First-principles data

* KInO2 (#164): MS2 mean atomic volume 14.7 Å3/atom
* LiLuOS (#129), in the LiLaOS lattice: HSEsol calculated minimum direct band gap 3.510 eV
* TiAl2Si (#139), in the ZrAl2Si lattice: PBEsol+DMFT largest lasting magnetic moment of any d shell in the paramagnetic regime 0.163 μB, instantaneous d-shell moment (maximum over sites) 1.655 μB, quasiparticle mass enhancement factor m*/m_b 1.124
* half-Heusler NbIrGe (F-43m): DFT-PBEsol lowest optical-branch frequency at the BZ center (negative for an imaginary mode) 200.0 cm⁻¹, mean phonon thermal conductivity κ_ph at a temperature of 300 K 31.34 W m-1 K-1, Tr(κ_L)/3 at room temperature with zero isotopic mass variance 32.95 W m-1 K-1